First-principles data

Q: What does r2SCAN+rVV10 give for ZnIn2S4 (I-4)?
A: The bulk modulus is 42 GPa.

Task: estimate the r2SCAN result for MgHf2N3 (Pnma).
Answer: magnetic moment 0.0 μB per atom

Task: estimate the r2SCAN result for TiNiPt2 (P4/mmm).
Answer: formation energy -0.8 eV per atom

Task: estimate the r2SCAN+rVV10 result for Sc3Hf4Ge6Te (Pmmn).
Answer: shear modulus 53 GPa and Young's modulus 134 GPa

Task: estimate the HSE06 result for AgHg2InSe4 (Cm).
Answer: calculated band gap 0.2 eV

Task: estimate the r2SCANh result for Cu3Ge2Nb2O12 (Pn-3).
Answer: calculated band gap 3.0 eV

Task: estimate the HSE06 result for InBrCl2 (Fddd).
Answer: calculated band gap 4.2 eV

Task: estimate the r2SCAN, against HSE06's band edges result for a N-on-O substitution (N_O) in KCuU2V2O12 (Pc).
Answer: dopant acceptor level above the valence-band top 0.73 eV and defect's deepest level, from the nearer band edge 0.73 eV